{"formula": "BiSO", "sg": "I4/mmm", "case": "(100) surface, 7.8 Å film", "xc": "r2SCAN+D3(BJ)-ATM", "electron affinity [eV]": 3.6}
{"formula": "YLuO3(0001)", "sg": "R-3", "case": "9.9 Å thick layer", "xc": "PBEsol", "ionization energy [eV]": 3.5}
{"formula": "Ga5AlN5P", "sg": "Cm", "xc": "r2SCAN", "lattice constant a [Å]": 12.14, "lattice constant b [Å]": 3.277, "lattice constant c [Å]": 7.803, "β of the conventional cell [°]": 105.5}
{"formula": "ZnCdW2Se8", "sg": "P2", "xc": "r2SCAN", "volume [Å³ per atom]": 23}
{"formula": "HMnNiO3", "sg": "Cmc21", "case": "Al substituting for Mn, 1 in 4", "xc": "HSE06", "calculated widest gap near the Fermi level [eV]": 3.560, "calculated gap between filled and empty levels [eV]": 3.560, "net spin moment of the cell [μB]": 4, "largest spin moment on one atom [μB]": 3.461}
{"formula": "Sc4Co2Au", "sg": "R-3m", "case": "(0001) surface, 7.1 Å film", "xc": "r2SCAN", "mean distance to the nearest neighbour [Å]": 2.729, "distance between the film's outermost nuclei [Å]": 5.611, "shortest distance between two atoms [Å]": 2.674}
{"formula": "Al4Hf2ZrC6", "sg": "R-3m", "case": "neutral Zr antisite on the Hf site (Zr_Hf), 52-atom supercell, elemental reference states", "xc": "PET-OMAD-S (machine-learned potential)", "formation energy [eV]": 0.1}
{"formula": "HfTe4(110)", "sg": "P4/mcc", "case": "18.4 Å thick layer", "xc": "vdW-DF-cx", "work function [eV]": 4.5}